Simulation summary

1. TaVGa2 [Pm]: optPBE-vdW (remark: doubtful: the cell and its end members may not have kept one structure) energy of mixing from TaGa and VGa in the Cmcm structure 76.06 meV/atom